{"formula": "iridium (Ir)", "sg": "Fm-3m", "case": "(111) cleavage through a layer of substitutional S on Ir sites, 1 S per 4 primitive in-plane unit cells (planar density 3.91 × 10¹⁴ cm⁻²), electrically neutral cell, fracture plane between layers initially 2.22 Å apart", "xc": "PBEsol on rescaled r2SCAN geometries", "remark": "not checked against measurements", "change in unrelaxed cleavage energy per S atom with respect to the pristine crystal [eV]": -1.58, "ideal cleavage strength (rigid separation, estimated at the opening where the r2SCAN stress peaks) [GPa]": 35.6, "relative change in maximum cleavage stress with respect to the pristine crystal, estimated at the separation where the r²SCAN traction peaks [%]": -20.4}